compound & space group & system & functional & remark & m$_{e}$* [m0] \\
\hline
Zn$_{2}$SnSiW$_{2}$O$_{12}$ & P$\bar{3}$ & - & PBEsol & - & 1.43 \\
KO & Cmce & -1.5% uniaxial strain along [100] & r2SCAN & - & 1.00 \\
Bi$_{2}$CuAgO$_{4}$ & P$\bar{6}$m2 & lattice fixed to that of Y$_{2}$CuAgO$_{4}$ & PBEsol & doubtful: the gap is so narrow that the bands may be inverted & 0.37 \\
xenon tetrafluoride & I4/m & under an applied pressure of 4 GPa & r²SCAN+D3(BJ)-ATM & - & 1.79 \\